Simulation summary

crystal  system  method  remark  result
amorphous SiO2 with 4.1 OH per nm²  reaction O-H* + HfCp(NMe2)3 → O-Hf(C5H5)(NMe2)2* + HNMe2 (HfCp(NMe2)3 = (cyclopentadienyl)tris(dimethylamido)hafnium) at a full inhibitor layer of HCOOH (bound by HCOOH + OH* → CHO2* + H2O; 4.1 per nm²), less one molecule per cell,, 1.45 nm² cell  r2SCAN+rVV10  not checked against measurements; from a constrained structure, not a true saddle; one patch of a glass that a learned potential made; other bonds change too; the slab has a lower form  transition-state energy (relative to the separated reactants) -1.71 eV; shift of the transition-state energy by the inhibitor (inhibited less uninhibited surface, each at its best site) -0.12 eV
amorphous Si3N4 with 4.3 NH2 and 4.3 NH per nm²  reaction N-H* + HfCl4 → N-HfCl3* + HCl at a full inhibitor layer of pivalic acid (bound by tBuCOOH + NH2* → C5H9O2* + NH3; 3.4 per nm²), 1.16 nm² cell  r2SCAN+rVV10  not checked against measurements; from a constrained structure, not a true saddle; its edge-sharing tetrahedra may be unusually reactive; one patch of a glass that a learned potential made; the slab has a lower form  transition-state energy (relative to the separated reactants) 3.11 eV; activation barrier (from the adsorbed state) 3.49 eV; shift of the transition-state energy by the inhibitor (inhibited less uninhibited surface, each at its best site) 4.40 eV
bare W(110) surface  reaction HfCp(NMe2)3 → Hf(C5H5)(NMe2)2* + NMe2* (HfCp(NMe2)3 = (cyclopentadienyl)tris(dimethylamido)hafnium) at a full inhibitor layer of pyridine (bound by pyridine → C5H4N* + ½ H2; 4.7 per nm²), 1.48 nm² cell  r2SCAN+rVV10  not checked against measurements; from a constrained structure, not a true saddle  transition-state energy (relative to the separated reactants) 4.73 eV; activation barrier (from the adsorbed state) 5.44 eV; shift of the transition-state energy by the inhibitor (inhibited less uninhibited surface, each at its best site) 7.70 eV
non-crystalline Al2O3 with 7.2 surface OH groups per square nanometer  reaction O-H* + MoO2Cl2 → O-MoO2Cl* + HCl at a full inhibitor layer of hexafluoroacetylacetone (enol) (bound by Hhfac + OH* → C5HO2F6* + H2O; 2.7 per nm²), less one molecule per cell,, 1.11 nm² cell  HSE06-D3(BJ)//r2SCAN+rVV10  not checked against measurements; one patch of a glass that a learned potential made; the slab has a lower form  transition-state energy (relative to the separated reactants) 0.05 eV; activation barrier (from the adsorbed state) 0.66 eV; reaction energy (from the separated reactants to the adsorbed products) -0.18 eV; reaction energy (from the separated reactants to the separated products) -0.09 eV
bare Mo(110) surface  reaction MoO2(acac)2 → MoO(acac)2* + O* (MoO2(acac)2 = bis(acetylacetonato)dioxomolybdenum) at a full inhibitor layer of butanethiol (bound by BuSH → C4H9S* + ½ H2; 5.9 per nm²), 1.54 nm² cell  rev-vdW-DF2//r2SCAN+rVV10  not checked against measurements; from a constrained structure, not a true saddle  transition-state energy (relative to the separated reactants) 5.25 eV; activation barrier (from the adsorbed state) 5.94 eV; shift of the transition-state energy by the inhibitor (inhibited less uninhibited surface, each at its best site) 10.96 eV
bare Ru(0001) surface  reaction Ru(tmm)(CO)3 → C7H5O3Ru* + H* (by C-H scission; Ru(tmm)(CO)3 = tricarbonyl(trimethylenemethane)ruthenium) at a full inhibitor layer of CF3COOH (bound by CF3COOH → C2O2F3* + ½ H2; 6.3 per nm²), less one molecule per cell,, 1.57 nm² cell  rev-vdW-DF2//r2SCAN+rVV10  not checked against measurements; the inhibitors move aside, over an unknown barrier; the top may be a constrained point on the way into the layer  transition-state energy (relative to the separated reactants) 2.24 eV; shift of the transition-state energy by the inhibitor (inhibited less uninhibited surface, each at its best site) 5.28 eV
BPSG dielectric containing three boron and two phosphorus atoms per 14 silicon atoms (represented by Si28B6P4O75)  reaction P-O + H2O → P-OH + H-O of one molecule with one P-O bond, at one 1.56 Å bond picked as typical, with the attacked P bonded to 4 O, and the leaving O to 1 P and 1 Si at an angle of 147° to the bond  r2SCAN on r2SCAN+rVV10 geometries  barely checked against measurements; the glass is a bond-switching model; other bonds change too; probably about 0.2 eV too low, to judge by coupled cluster on molecules; the highest of 2 saddles; the H passes by way of another atom; a higher saddle may lie on the way  transition-state energy (relative to the free gas and the empty glass) 1.28 eV
amorphous Hf2Si2O5N2  reaction Si-N + NH3 → Si-NH2 + H-N of one molecule with one Si-N bond, lowest found in a search over such bonds  PBE0-D3(BJ) on r2SCAN+rVV10 geometries  barely checked against measurements; a learned potential made the glass; probably about 0.2 eV too low, to judge by coupled cluster on molecules; the search is unsure in glasses with a metal; a higher saddle may lie on the way  transition-state energy (relative to the free gas and the empty glass) -0.27 eV
bare Cu(111) surface  reaction [C6H5N]H* + RuO4 → [C6H5N]ORuO2(OH)* at a full inhibitor layer of aniline (bound by aniline → C6H6N* + ½ H2; 5.4 per nm²), less one molecule per cell,, 1.48 nm² cell  r2SCAN+rVV10  not checked against measurements  transition-state energy (relative to the separated reactants) 0.28 eV; reaction energy (from the separated reactants to the adsorbed products) -1.76 eV
non-crystalline HfO2 with 6.7 surface OH groups per square nanometer  reaction O-H* + Hf(NMe2)4 → O-Hf(NMe2)3* + HNMe2 (Hf(NMe2)4 = tetrakis(dimethylamido)hafnium), 1.19 nm² cell  rev-vdW-DF2//r2SCAN+rVV10  r2SCAN+rVV10 missed its lab check on barriers; a lower path may exist; one patch of a glass that a learned potential made  transition-state energy (relative to the separated reactants) -1.67 eV
organosilicate glass (SiCOH) with 25% of its bridges as Si-CH2-Si (Si32C16O48H32 model)  reaction Si-O + HF → Si-F + H-O of one molecule with one Si-O bond, at one 1.63 Å bond picked for a low transition state, with the attacked Si bonded to 3 O and 1 C, and the leaving O to 2 Si at an angle of 138° to the bond  r2SCAN on r2SCAN+rVV10 geometries  barely checked against measurements; the glass is a bond-switching model; probably about 0.2 eV too low, to judge by coupled cluster on molecules; the highest of 2 saddles  transition-state energy (relative to the free gas and the empty glass) 0.52 eV; activation barrier (from the molecule's lowest state beside the bond) 0.90 eV
amorphous MoO3 with an OH density of 4.1 nm⁻², as a model of native Mo oxide  reaction O-H* + HfCl4 → O-HfCl3* + HCl at a full inhibitor layer of acetic acid (bound by AcOH + OH* → C2H3O2* + H2O; 4.1 per nm²), less one molecule per cell,, 1.46 nm² cell  ωB97M-V//r2SCAN+rVV10  not checked against measurements; a structure isn't fully relaxed; from a constrained structure, not a true saddle; one patch of a glass that a learned potential made; the reference layer relaxed to a lower form; the true top may be higher  transition-state energy (relative to the separated reactants) -0.68 eV; activation barrier (from the adsorbed state) 0.49 eV; shift of the transition-state energy by the inhibitor (inhibited less uninhibited surface, each at its best site) -0.24 eV
bare Pt(111) surface  reaction HfCl4 → HfCl3* + Cl* at a full inhibitor layer of acetylacetone (enol) (bound by Hacac → C5H7O2* + ½ H2; 2.4 per nm²), 1.67 nm² cell  rev-vdW-DF2//r2SCAN+rVV10  not checked against measurements  transition-state energy (relative to the separated reactants) -0.04 eV; activation barrier (from the adsorbed state) 0.78 eV; shift of the transition-state energy by the inhibitor (inhibited less uninhibited surface, each at its best site) 1.16 eV; reaction energy (from the separated reactants to the adsorbed products) -0.27 eV
a-Si2N2O  reaction Si-O + NH3 → Si-NH2 + H-O of one molecule with one Si-O bond, mean over 3 typical bonds  r2SCAN on r2SCAN+rVV10 geometries  barely checked against measurements; a learned potential made the glass; probably about 0.2 eV too low, to judge by coupled cluster on molecules; at some sites the attacked bond doesn't fully break; at some sites a higher saddle may lie on the way  transition-state energy (relative to the free gas and the empty glass) 3.24 eV
non-crystalline Ta2O5 with 4.7 surface OH groups per square nanometer  reaction [C2H3O2]* + HfCl4 → Cl* + [C2H3O2]HfCl3* at a full inhibitor layer of acetic acid (bound by AcOH + OH* → C2H3O2* + H2O; 3.9 per nm²), less one molecule per cell,, 1.27 nm² cell  r2SCAN+rVV10  not checked against measurements; from a constrained structure, not a true saddle; one patch of a glass that a learned potential made; the slab has a lower form  transition-state energy (relative to the separated reactants) -1.88 eV; activation barrier (from the adsorbed state) 0.16 eV
clean TiN (100) facet  reaction Ru(EtCp)(dmpd) → Ru(dmpd)* + EtCp* (Ru(EtCp)(dmpd) = (2,4-dimethylpentadienyl)(ethylcyclopentadienyl)ruthenium) at a full inhibitor layer of ethanol (bound by EtOH → C2H5O* + ½ H2; 6.7 per nm²), less one molecule per cell,, 1.78 nm² cell  r2SCAN+rVV10  not checked against measurements; a surface atom is drawn up, over an unknown barrier; from a constrained structure, not a true saddle; its electronic state is in doubt  transition-state energy (relative to the separated reactants) 3.51 eV; activation barrier (from the adsorbed state) 4.23 eV; shift of the transition-state energy by the inhibitor (inhibited less uninhibited surface, each at its best site) 3.25 eV
amorphous SiBCN with 8 at.% H (Si28B24N54C8H10 model)  reaction Si-C + H2O → Si-OH + H-C of one molecule with one Si-C bond, lowest found in a search over such bonds  r2SCAN+rVV10  barely checked against measurements; the glass is a bond-switching model; this glass's gap and easiest reactions may be those of defects; probably about 0.2 eV too low, to judge by coupled cluster on molecules; the molecule may have easier ways to react; a higher saddle may lie on the way  transition-state energy (relative to the free gas and the empty glass) -0.36 eV
non-crystalline TiO2 with 4.1 surface OH groups per square nanometer  reaction O-H* + Ru(PhEt)(Et-chd) → O-Ru(PhEt)(Et-chd·H)* (Ru(PhEt)(Et-chd) = (1-ethyl-1,4-cyclohexadiene)(ethylbenzene)ruthenium), 1.46 nm² cell  r2SCAN+rVV10  this method missed its lab check on barriers; a higher saddle may lie on the way; a lower path may exist; one patch of a glass that a learned potential made; the saddle covers only part of the step  transition-state energy (relative to the separated reactants) -0.65 eV